Simulation summary

Formula, System, Functional, Remark, Bader partial charge on the reacting O atom in the transition-state structure [e], Bader partial charge on the reacting H atom in the transition-state structure [e], Bader partial charge on the reacting Ru atom in the transition-state structure [e], Bader partial charge on the reacting C atom in the transition-state structure [e]
"amorphous SiO2 with a methylated surface, used as a model of SiOCH, having 2.8 Si-CH3 and 1.4 OH per square nanometer", "reaction O-H* + Ru(tmm)(CO)3 → O-Ru(CO)3(tmm·H)* (Ru(tmm)(CO)3 = tricarbonyl(trimethylenemethane)ruthenium) at a full inhibitor layer of butyl(dimethylamino)dimethylsilane (bound by SiMe2(nBu)(NMe2) + H* → SiC6H15* + C2H7N; 0.7 per nm²), 1.45 nm² cell", r2SCAN+rVV10, an unconfirmed saddle; one patch of a glass that a learned potential made; the slab may have a lower form, -1.47, 0.60, 0.95, -0.15